Calculated properties

formula & symmetry & functional & remark & result \\
\hline
KCa2Zn2C6Cl & P3m1 & r2SCAN+rVV10 & - & shear modulus 43 GPa; Young's modulus (Y) 108 GPa \\
Ag7Ga6Te13 & C2221 & DFT-r2SCAN & −1.16 eV on another face & r²SCAN adsorption energy of HCOO -0.46 eV \\